Calculated properties

With r2SCAN, we obtain for Nb$_2$F$_5$ in Im-3m a mean on site force constant (Nb) of 458 N/m and a mean on site force constant (F) of 137 N/m.

Calculations on CuPSe in Pnma with r2SCAN yield a mean on site force constant (Cu) of 92 N/m, a mean on site force constant (P) of 162 N/m and a mean on site force constant (Se) of 146 N/m.